1. Mg₃Sn₃Sb₂I₁₂ (space group P3m1): r2SCAN+rVV10 modulus of elasticity in shear 9 GPa, Young's modulus (Y) 24 GPa
2. Mg5CdS6 (space group C2/m): G0W0 with spin-orbit coupling calculated Eg 3.7 eV
3. Ra₃SnSi₃Se (space group Cm), neutral Se vacancy, Se-rich: r2SCAN+rVV10 ΔEf 4.6 eV
4. Sc₅In₇Sn₈ (space group P4/m): r2SCAN modulus of elasticity in shear 13 GPa, Young's modulus (Y) 36 GPa
5. HgMoTe₂ (space group P6₃/mmc): HSE06 calculated minimum vertical gap between the valence and conduction bands 1.53 eV, calculated band gap in the presence of spin-orbit coupling 1.31 eV
6. lithium indate(100) (space group I4₁/amd): r2SCAN specific surface energy 0.9 J/m^2
7. AgPt₂SeS₂ (space group C2/m), neutral Ag vacancy, Ag-rich: r2SCAN+rVV10 ΔEf 0.9 eV
8. La7Cu8GaO16 (space group P-1): r2SCANh calculated Eg 3.0 eV
9. V3Ni10Ga (space group C2/m), (001) surface: RPBE adsorption energy of atomic oxygen at the GGA-RPBE level 0.65 eV, CO adsorption energy (RPBE) -1.21 eV, O adsorption energy minus CO adsorption energy (RPBE) 1.86 eV
10. Nb2O3 (space group R-3c), (10-11) surface: r2SCAN specific surface energy 0.8 J/m^2
11. Hf₆Zr₁₀Al₄C₁₃S₇ (space group P3m1): r2SCAN formation energy -1.2 eV atom⁻¹
12. Pd27Te5 (space group F-43m): r2SCAN bulk modulus B 156 GPa